First-principles data

- trigonal Ni₂SiO₆ [P3̄1m, trigonal]: r²SCAN+U+rVV10 net magnetic moment μ 0.00 μ_B/atom